Computed values

Within LDA, Zr-substituted perovskite SrTiO3 (5 Zr on Ti sites per 8 formula units) (single SQS, zero stress, space group P1, pseudocubic axes with a ≤ b ≤ c) (remark: not checked against measurements) is found to have a lattice parameter a of 3.977 Å, a cell length b of 3.986 Å, a length of lattice vector c of 3.989 Å, a V_cell/Z of 63.24 Å³, an avg. ∠M–X–M (X = anion linking MX₆ octahedra) of 159.2 degrees and a maximum deviation of the cell angles from 90° of 0.1 degrees.
Within PBEsol, polar orthorhombic (Pca21) Hf0.5Zr0.5O2 with Y on 6.25% of the cation sites and compensating vacancies on 1.56% of the O sites ((111) film at -2% biaxial strain, one quasi-random Hf15Zr15Y2O63 cell) (remark: not checked against measurements) is found to have a lattice parameter a of 5.202 Å, a b-axis length of 5.018 Å and a unit-cell dimension along the c axis of 5.065 Å.
wurtzite-type AlN with magnesium substituted on 16.7% and zirconium on 16.7% of the cation sites ((0001)-oriented film at -2% biaxial strain, single Al32Mg8Zr8N48 special quasirandom structure) was studied in r²SCAN+rVV10 (remark: not checked against measurements), where its lattice parameter a equals 3.178 Å and its unit-cell dimension along the c axis equals 5.137 Å.
Pca2₁ ZrO2 with Ce on 6.25% of cation sites, the dopants filling neighbouring cation planes one after another along b (σ = 0, Zr30Ce2O64 supercell) was studied in LDA, where its lattice parameter a equals 5.230 Å, its b-axis length equals 5.043 Å and its unit-cell dimension along the c axis equals 5.057 Å.